With DD-PBE0 on HSE06 geometries, we obtain for an Al_Zr-Fᵢ pair in monoclinic zirconium(IV) oxide (P2₁/c) (charge -1, spin 1/2, about C1 symmetry, nucleus: Zr with 7 O at 2.09 to 2.29 Å and 1 F at 2.15 Å, 2.21 Å from the atom with the most spin) (remark: this charge is never the stable one; the isotropic part lacks core polarization) a Zr-91 spin-dipolar hyperfine constant A_dip (A∥ = A_iso + 2A_dip) of 0.73 MHz.